Calculated properties

When a pair made of Al at the Si position and H in an interstitial position in sinoite (disilicon dinitride oxide) (charge +1, spin 1/2, about C1 symmetry, nucleus: Si with 1 O at 1.60 Å and 3 N at 1.70 to 1.77 Å, 1.77 Å from the atom with the most spin) is calculated with DD-PBE0 on HSE06 geometries (remark: the isotropic part lacks core polarization), the A$_{iso}$(²⁹Si) is 25.5 MHz and the ²⁹Si dipolar hyperfine coupling T (A∥ = a$_{iso}$ + 2T) is -0.21 MHz.